Calculated properties

compound & symmetry & system & functional & remark & result \\
\hline
diamond cubic Si & Fd-3m & Re on Si's site, charge 0, spin 1/2, about D2d symmetry, nucleus: Si with 4 Si at 2.35 to 2.36 Å, 4.51 Å from the atom with the most spin, mean of 8 alike & PBEsol on HSE06 geometries & another electronic state than HSE06's; not a gapped ground state in this method & atomic spin population (Voronoi partitioning) 0.004 electrons \\
monoclinic HfO$_{2}$ & P2$_{1}$/c, #14 & interstitial N (N$_\text{i}$), charge 0, spin 1/2, about C1 symmetry, nucleus: Hf with 7 O at 2.07 to 2.30 Å and 1 N at 2.21 Å, 2.21 Å from the atom with the most spin & HSE06 & - & atomic spin population (Voronoi partitioning) -0.007 electrons; N$_{d}$↑ − N$_{d}$↓ in the atom's PAW sphere -0.008 electrons \\
4H-SiC & P6$_{3}$mc, #186 & W substitutional on Si (W$_\text{Si}$), 4H polytype, charge 0, spin 1, on the quasi-cubic site of Si, about C3v symmetry, nucleus: W with 4 C at 2.02 to 2.07 Å, part of the defect and with the most spin & DD-PBE0 on HSE06 geometries & - & atomic spin population (Voronoi partitioning) 1.356 electrons \\